Simulation summary

Q: What does HSE06 give for V₃CrB₂ (space group Fmm2)?
A: The computed bandgap energy is 0.0 eV.